Ta2N (space group P-31m), Ru_{N} center, lowest-energy inequivalent site, rich limits bounded by the elemental phases or spontaneous vacancy formation, competing compounds not considered
functional: PBEsol on r2SCAN geometries
remark: not checked against measurements
solution energy (Ta-rich, Ru from bulk Ru): 4.49 eV
solution energy (N-rich, Ru from bulk Ru): 7.66 eV

the gas-phase ion-pair formation e⁻ + SiBr(OMe)3 → Si(OMe)3⁺ + Br⁻ + e⁻
functional: ωB97M-V//ωB97X-D3(BJ)
remark: not checked against measurements
thermochemical threshold energy at 0 K: 7.17 eV

I41/amd TiO2 (anatase) as a freestanding (100) slab 8 cation layers thick, 2×1 cell, with 4 × (O replaced by 2 F) on each face per 72 Å² cell
functional: r2SCAN+rVV10
remark: not checked against measurements
mean cation Bader charge in cation layer 1 (counted from the surface, mean of both faces): 2.41 e
mean cation Bader charge in cation layer 2 (counted from the surface, mean of both faces): 2.37 e
mean cation Bader charge in cation layer 3 (counted from the surface, mean of both faces): 2.36 e
mean cation Bader charge in cation layer 4 (counted from the surface, mean of both faces): 2.36 e

N on O's site in amorphous In-Ga-Zn oxide (In:Ga:Zn = 1:4:1), at an O site originally bonded to Ga at 1.85 Å, Ga at 1.90 Å, Ga at 2.13 Å, Zn at 2.20 Å
functional: HISS
remark: a learned potential made the glass; not checked against measurements, and a related check on crystals missed; a single hole may be bound too weakly; one site in one model; includes a lasting rearrangement of the glass
effective correlation energy U: -0.19 eV

isolated neutral Y–Cd diatomic system, classical trajectories on the repulsive branch of the lowest potential curve found, at the stated c.m. energy
functional: scalar-relativistic MP2
remark: not checked against measurements; less sure, as one determinant describes the pair poorly
momentum-transfer cross section (at 100 eV): 5.05 Å²
momentum-transfer cross section (at 300 eV): 3.17 Å²
momentum-transfer cross section (at 1000 eV): 1.80 Å²
momentum-transfer cross section (at 3000 eV): 0.956 Å²

gas-phase ion-pair formation e⁻ + WCl5(NHMe) → WCl5⁻ + NHMe⁺ (rearranged) + e⁻
functional: PBE0-D3(BJ)//ωB97X-D3(BJ)
remark: not checked against measurements
thermochemical threshold energy at 0 K: 4.99 eV

a shorted capacitor of polar (Pca21) HfO2 (001) between RuAl(110) electrodes, 8 cation planes thick, CsCl-type RuAl strained to fit the film, abrupt single-domain model, polarization counted from cubic fluorite
functional: PBEsol on r2SCAN+rVV10 geometries
remark: the same calculation in r2SCAN+rVV10 missed its lab check; includes any change in the interface's bonding
change in the electron barrier on polarization switching (pointing away from the electrode minus toward it): -0.42 eV

normal-density amorphous SiO2 generated by bond switching, one CO2 molecule, diffusion bottleneck in a single cell, Si7O7 ring, centred 2.5 Å from the closest atom of the pristine glass, closest O···O contact 2.49 Å
functional: r2SCAN+rVV10
remark: the glass is a bond-switching model
length of the hop over the barrier: 3.3 Å
largest net move of an atom of the glass in the hop over the barrier: 0.2 Å
barrier of that single hop from its shallower side (at coarser settings): 0.51 eV
barrier of that single hop from its deeper side (at coarser settings): 0.78 eV